Calculated properties

We ran ωB97M-V/SMD//B3LYP-D4 on the aqueous cleavage of the Si-Si bond of SiF-Si at a corner of a ten-atom cage cut from silicon and capped with H, as on a (111) face (a cluster model of silicon) by water (helped by H3PO4) (3 further explicit waters, etchant at 1 mol/L, associative path) (remark: this method missed its lab check) and found that its ΔG of the reactant complex vs. separated reactants (25 °C) is 26.8 kJ/mol, its activation free energy from the separated reactants to the first transition state (Si–O bond formation) at 25 °C is 91.5 kJ/mol, its ΔG(INT) vs. separated reactants (adduct, 25 °C) is 75.9 kJ/mol, its ΔG‡ of TS2 for Si–Si scission with 2 H transfers at 25 °C, measured from the separated reactants is 107.0 kJ/mol and its relative Gibbs energy of the post-reaction complex (25 °C, separated reactants as zero) is -54.5 kJ/mol.
When Ge–O bond cleavage in Ge(OH)$_3$-OSiH$_3$ (a cluster model of SiGe oxide) by H$_3$PO$_4$ in aqueous solution (associative attack at 1 molar etchant, with 4 more water molecules included explicitly) is calculated with ωB97M-V/SMD//B3LYP-D4 (remark: this method missed its lab check), the ΔG of the reactant complex vs. separated reactants (25 °C) is 29.4 kJ/mol, the activation free energy from the separated reactants to the first transition state (Ge–O bond formation) at 25 °C is 41.7 kJ/mol, the free energy of intermediate 1 (adduct) at 25 °C with respect to the separated reactants is 24.4 kJ/mol, the Gibbs free energy of the second transition state (H transfer) relative to the separated reactants at 25 °C is 43.4 kJ/mol, the ΔG of the second intermediate vs. separated reactants (adduct, 25 °C) is 42.8 kJ/mol and the TS3 free energy vs. free reactants (Ge-O bond rupture, 25 °C) is 49.3 kJ/mol.